First-principles data

* triclinic PbSe4 [P1]: HSE06 calculated min. direct gap 1.57 eV, calculated E_g^SOC 1.43 eV
* orthorhombic LiSi3As3 [Pbam]: HSE06 calculated min. direct gap 1.87 eV
* orthorhombic VCu2CsTe4 [Ama2]: r2SCANh calculated min. direct gap 1.48 eV, volumetric mass density 5.30 g cm⁻³, decomposition energy ΔE_d (compound minus competing phases) 29 meV atom⁻¹
* orthorhombic FeB4O7 [Cmcm]: r2SCAN+U calculated min. direct gap 3.21 eV
* BaLu2MnO5 [Pnma]: r2SCAN+U calculated min. direct gap 1.99 eV
* monoclinic Hf2KSbS6 [C2/m]: HSE06 calculated min. direct gap 2.77 eV
* monoclinic BeCaB2O5 [C2]: HSE06 calculated min. direct gap 7.30 eV
* K5Na2LiSi8 [P212121]: HSE06 calculated min. direct gap 2.28 eV